First-principles data

compound & symmetry & method & calculated band gap [eV] \\
\hline
HfZrCl$_{8}$ & P2, monoclinic & LDA & 3.47 \\